First-principles data

According to r2SCAN meta-GGA, V13O16 (space group C2) has a theoretical electronic band gap of 0.25 eV.

At the r2SCAN meta-GGA level, Nb7B2 (space group Pmmn) shows a theoretical electronic band gap of 0.00 eV.

According to r2SCAN meta-GGA, anti-Ruddlesden-Popper Ca4Sb2O has a theoretical electronic band gap of 1.27 eV.

According to HSE06 hybrid DFT, GeWO4 (space group Pnna) has a theoretical electronic band gap of 2.21 eV.

At the r2SCAN meta-GGA level, HfMg3O5 (space group P21/c) shows a theoretical electronic band gap of 4.86 eV.

At the HSE06 hybrid DFT level, trisodium orthoborate (Na3BO3) (space group P63/m) shows a theoretical electronic band gap of 4.45 eV.

According to r2SCANh, divanadium pentoxide (V2O5) (space group Pnma) has a theoretical electronic band gap of 3.30 eV. When V2O5 (Pmmn) is measured, the band gap is 2.3 eV.

According to r2SCAN meta-GGA, Zn2Y2O5 (space group Pnma) has a theoretical electronic band gap of 2.59 eV.